[GGA-PBEsol] Bi2WO6 (bismuth tungstate) in P4_2/mnm, neutral Bi antisite on the W site (BiW), 36-atom cell, from the pure elements: energy of formation = 6.01 eV
[PET-OMat-S+D3(BJ) (machine-learned potential)] S2 Se5 Zn7 in Cm, neutral Se vacancy (VSe) (site 5 of 5), 42-atom cell, from the pure elements: energy of formation = 3.43 eV
[r²SCAN+D3(BJ)] As1 Cl2 Hg2 in C2/m, neutral Hg vacancy (VHg) (next to 1 As and 1 Cl), 40-atom cell, from the pure elements (remark: doubtful: it includes the strain energy of another functional's geometry): energy of formation = 3.52 eV
[r²SCAN] Cl6 Rb1 Tl2 Y1 in R3, neutral Y self-interstitial (Y_i), 30-atom cell, from the pure elements (remark: doubtful: it includes the strain energy of another functional's geometry): energy of formation = 0.51 eV
[MACE-MPA-0 (machine-learned potential)] SrAuAl4Ge2 in R-3m, neutral Au-on-Ge antisite, 32-atom cell, from the pure elements: energy of formation = -0.18 eV
[GGA-PBEsol] Al4 As1 Ga3 P6 in R3m, neutral Al antisite on the Ga site (AlGa) (next to 1 As and 3 P), 42-atom cell, from the pure elements: energy of formation = -0.31 eV
[PET-MAD-S 1.6 (machine-learned potential)] C2 Ge5 Si6 Sn1 in P1, neutral Si vacancy (VSi) (site 2 of 6), 28-atom cell, from the pure elements (remark: doubtful: a label or description may not fit the structure that was computed): energy of formation = 0.89 eV
[BEEF-vdW] Ga1 N1 Sc3 in Pm-3m, neutral N antisite on the Ga site (NGa), 35-atom cell, from the pure elements (remark: doubtful: it includes the strain energy of another functional's geometry): energy of formation = 2.02 eV
[GAM] CaFeO2Cl in C2/m, neutral Ca-on-Fe antisite, 30-atom cell, from the pure elements (remark: not the ground state; doubtful: it includes the strain energy of another functional's geometry): energy of formation = -1.77 eV
[SevenNet-0 (machine-learned potential)] K3ScCl6 in R-3, neutral Cl vacancy, 30-atom cell, from the pure elements: energy of formation = 2.35 eV
[r²SCAN+SOC] HfPd9Sn2 in P4/mmm, neutral Pd vacancy (site 1 of 4), 24-atom cell, from the pure elements (remark: doubtful: it includes the strain energy of another functional's geometry): energy of formation = 2.20 eV
[SevenNet-l3i5 (machine-learned potential)] SrCO3 (strontium carbonate) in Imm2, neutral O vacancy (VO) (3-fold site), 30-atom cell, from the pure elements: energy of formation = 4.41 eV
[r²SCAN] MgZn6Se7 in R3m, neutral Zn vacancy (site 3 of 6), 42-atom cell, from the pure elements: energy of formation = 3.91 eV
[HSE] Mo2 Pt1 Rh1 in Pmm2, neutral Pt vacancy (VPt), 32-atom cell, from the pure elements (remark: doubtful: it includes the strain energy of another functional's geometry): energy of formation = 4.31 eV
[MS0] Zr4AuIn3 in P4/mmm, neutral In vacancy (site 1 of 2), 32-atom cell, from the pure elements (remark: doubtful: it includes the strain energy of another functional's geometry): energy of formation = 2.78 eV
[r²SCAN+D3(BJ)-ATM] C2 Nb4 Sn1 Zn1 in P-6m2, neutral C vacancy (VC), 32-atom cell, from the pure elements: energy of formation = 2.75 eV